Computed values

Within HSE12s, a (010)-oriented Ta2Rh3 surface (space group Fdd2) (9.8 Å film) is found to have a theoretical band gap E_g of 0.00 eV.
PdCuZn2 (space group P4/mmm) was studied in PBEsol, where its mean density of states in a window of roughly ±0.4 eV centred on E_F equals 0.326 states/eV per atom.
Mo substituting for W in WAl5 (space group P6322) (1 in 6) was studied in r2SCAN, where its mean density of states in a window of roughly ±0.4 eV centred on E_F equals 0.183 states/eV per atom.
Within r2SCAN, germanium on the indium site (site 1 of 5) in In5AlP4Sb2 (space group P1) (1 in 20) (remark: doubtful) is found to have a substitutional energy of 0.91 eV.
CuAl2AsSe2 (space group I-4m2) was studied in PET-OMat-S (machine-learned potential), where its ΔE_f equals -0.57 eV/atom.
Within r2SCAN+D3(BJ), HfTiS2Se2 (space group C2/m) is found to have a V/N of 22.0 Å³/atom.
Within PBEsol, MnFeCoPd (space group P4mm) is found to have a longitudinal wave speed c_L in a polycrystal of 5.582 km/s, a speed of sound (shear waves, polycrystal) of 2.862 km/s and a θ_D^el of 416.2 K.
CoPtPdNi (space group I-4m2) was studied in BLYP, where its mean density of states in a window of roughly ±0.2 eV centred on E_F equals 1.230 states/eV per atom, its average band velocity magnitude at E_F equals 2.881 10⁵ m/s, its spin polarization near E_F equals -61.52 % and its largest on-site spin moment equals 1.846 μB.
La2Au4AgGe3 (space group P-4m2) was studied in MVS, where its mean density of states in a window of roughly ±0.4 eV centred on E_F equals 0.391 states/eV per atom.
Silicon on the phosphorus site in H6PNO4 (space group I-42d) (1 in 4) was studied in DD-RSH-CAM, where its total spin magnetic moment of the cell equals 1 μB.
a (010)-oriented ScTa2Ru surface (space group Immm) (9.0 Å film) was studied in PBEsol, where its E_surf equals 2.25 J/m².
Within optB88-vdW, arsenic on the sulfur site (site 2 of 3) in NbW2S3Te3 (space group Cm) (1 in 9) is found to have a mean density of states in a window of roughly ±0.4 eV centred on E_F of 0.349 states/eV per atom.
The (11-20) surface of BaNi2Si (space group P63/mmc) (10.0 Å film) was studied in OFR2 (remark: doubtful: it includes the strain energy of another functional's geometry), where its E_surf equals 1.09 J/m².
Within rev-vdW-DF2, MoCo8 (space group I4/mmm) (remark: doubtful) is found to have a mean density of states in a window of roughly ±0.2 eV centred on E_F of 1.312 states/eV per atom, a spin polarization near E_F of -49.95 % and a largest on-site spin moment of 1.209 μB.
Manganese on the magnesium site (next to 4 Mg and 12 Zn) in Mg3IrZn8 (space group P3m1) (1 in 9) was studied in vdW-DF (remark: doubtful: it includes the strain energy of another functional's geometry), where its substitutional energy equals 0.26 eV.
Cadmium on the silver site in PtPd9Ag2 (space group P4/mmm) (1 in 4) was studied in HSE12, where its mean density of states in a window of roughly ±0.4 eV centred on E_F equals 0.733 states/eV per atom.
Zr2TaTiO8 (space group C222) was studied in optPBE-vdW, where its mean density of states in a window of roughly ±0.4 eV centred on E_F equals 0.318 states/eV per atom, its spin polarization near E_F equals 64.42 % and its largest on-site spin moment equals 0.747 μB.
a (110)-oriented Ba3In2As4 surface (space group C2/m) (12.5 Å film) was studied in PBEsol, where its electron affinity χ equals 3.10 eV.
Within rVV10, tellurium on the selenium site (site 1 of 4) in 6R-tantalum diselenide (1 in 16) (remark: doubtful: the cells may differ in a second way, such as a distortion that only some of them made, so their differences needn't come from the stated change) is found to have a substitutional energy of 0.73 eV.
A neutral strontium self-interstitial in Ba3SrPt3 (space group R-3) (28-atom cell, from the pure elements) was studied in PET-MAD-S 1.6 (machine-learned potential), where its defect formation energy equals -0.84 eV.
Te substituting for S in SnS2 (space group C2/m) (1 in 24) was studied in PET-OMat-S+D3(BJ) (machine-learned potential), where its substitutional energy equals 0.63 eV.
Within TPSS, a neutral vacant aluminum site (site 3 of 3) in Sr2CaAl9 (space group R-3m) (48-atom cell) is found to have a mean density of states in a window of roughly ±0.4 eV centred on E_F of 0.414 states/eV per atom.
Within r2SCAN, niobium on the tungsten site in WSi4C5 (space group R3m) (1 in 4) is found to have a mean density of states in a window of roughly ±0.4 eV centred on E_F of 0.195 states/eV per atom.
AuAlClBr3 (space group P1) was studied in LDA, where its V/N equals 27.2 Å³/atom.
Ti3Se (space group Pm-3n) was studied in PBEsol, where its V/N equals 15.2 Å³/atom.
Tungsten on the gold site in β-Ti3Au (1 in 8) was studied in r2SCAN, where its lattice constant a equals 5.088 angstrom, its average distance from the impurity site to the 12 nearest atoms equals 2.811 angstrom and its relative change in volume per atom equals 0.217 %.
Within HSE06, a neutral Au vacancy in NaAuGe (space group Imm2) (24-atom cell, from the pure elements) (remark: doubtful: it includes the strain energy of another functional's geometry) is found to have a defect formation energy of 1.30 eV.
Y2TiNbSi2 (space group P-4m2) was studied in mBEEF, where its mean density of states in a window of roughly ±0.4 eV centred on E_F equals 0.658 states/eV per atom, its spin polarization near E_F equals 22.16 % and its largest on-site spin moment equals 0.232 μB.
Within HSE06, zirconium on the chromium site in cubic Laves phase TaCr2 (1 in 16) is found to have a mean density of states in a window of roughly ±0.4 eV centred on E_F of 0.543 states/eV per atom.
a (110)-oriented ZrV2Ru3 surface (space group P4/mmm) (4.2 Å film) was studied in PBEsol, where its work function Φ equals 4.38 eV.
A (010) slab of bismuth tantalate (BiTaO4) (space group Cm) (7.9 Å film) was studied in PBEsol, where its electron affinity χ equals 3.65 eV.
A neutral palladium-on-copper antisite in RbPdCuF5 (space group Imma) (32-atom cell, from the pure elements) was studied in SevenNet-0 (machine-learned potential), where its defect formation energy equals 1.13 eV.